DFT results

vanadium tetraphosphide (C2/c), +1% biaxial strain in the (100) plane by TM -> calculated band gap 0.00 eV